compound  symmetry  case  functional  EA [eV]
(110) Ga4As3P surface  P-43m, cubic  Ga2As2-terminated, with Ga2AsP beneath, from the bulk band edges  HSE  3.71
(100) KY(SeO3)2 surface  Pnma, orthorhombic  Se-terminated, with O, 2 O and Y beneath, from the bulk band edges  r²SCAN  1.65
(111) VRuAs surface  F-43m, cubic  As-terminated, with Ru beneath, from the bulk band edges  HSE  4.26
(100) Sc2GeS4 surface  Pnma, orthorhombic  S-terminated, with Ge beneath, from the bulk band edges  r²SCAN  4.03
(001) Ti3Ni4Sb4 surface  I-42m, tetragonal  terminated by a half layer of Ni, with Sb beneath, from the bulk band edges  r²SCAN  3.68
(101) zircon-type NbBO4 surface  -  BO-terminated, with O beneath, from the bulk band edges  HSE  3.88
(001) FeAl2 surface  Fddd, orthorhombic  FeAl2-terminated, with FeAl2 beneath, from the bulk band edges  r²SCAN  4.14
(001) Y4TiO4Se4 surface  C2/m, monoclinic  Se-terminated, with Ti beneath, from the bulk band edges  r²SCAN  5.54
(210) K2Te3 surface  Pnma, orthorhombic  KTe-terminated, with Te beneath, from the bulk band edges  r²SCAN+rVV10  3.19
(010) ScAl3N4 surface  Cm, monoclinic  ScAl3N4-terminated, with ScAl3N4 beneath, from the bulk band edges  HSE  0.84
(100) Sr6HfO8 surface  Fm-3m, cubic  O-terminated, with Sr4O2 beneath, from the bulk band edges  r²SCAN  0.03
(001) Na3GaS3 surface  P2_1/c, monoclinic  S-terminated, with Na beneath, from the bulk band edges  r²SCAN  1.85
(33-1) Zn3TeS2 surface  Cc, monoclinic  Zn-terminated, with Zn2TeS2 beneath, from the bulk band edges  r²SCAN  3.74
(001) Bi3SbTe6 surface  P2_1/m, monoclinic  Te-terminated, with Bi and Te beneath, from the bulk band edges  r²SCAN+rVV10  4.18
(100) Y3ScO6 surface  Cmc2_1, orthorhombic  Y-terminated, with 2 O beneath, from the bulk band edges  r²SCAN  -0.36
Gd2GeO5  Pnma  (001) surface, ending in O over Gd, from the bulk band edges  HSE  1.24